Calculated properties

orthorhombic PtCoLa₂Ge₄(110) (space group Amm2, no. 38), film thickness 6.1 Å; vdW-DF; density of states within about 0.2 eV of the Fermi energy: 0.550 states/eV per atom
NbGe, slab cut parallel to the (001) plane, thickness ≈ 10 Å; PBEsol; density of states within about 0.2 eV of the Fermi energy: 0.516 states/eV per atom